{"formula": "In5S5Br", "sg": "No. 31", "case": "p-type carriers", "xc": "HSE06 with spin–orbit coupling", "Seebeck coefficient (1e+18 cm⁻³ doping, 300 K) [uV/K]": 502, "Seebeck coefficient (1e+19 cm⁻³ doping, 300 K) [uV/K]": 306, "Seebeck coefficient (1e+20 cm⁻³ doping, 300 K) [uV/K]": 128, "Seebeck coefficient (1e+21 cm⁻³ doping, 300 K) [uV/K]": 17}